Simulation summary

B3LYP-D4/C-PCM with no outer waters run on [WOCl(OH)3(H2O)]⁻(aq), distorted octahedral geometry, doublet spin state finished: bond length from W to Cl = 2.464 Å, bond length from W to oxo = 1.730 Å, shortest bond length from W to hydroxide = 1.975 Å, longest bond length from W to hydroxide = 1.998 Å, bond length from W to water = 2.495 Å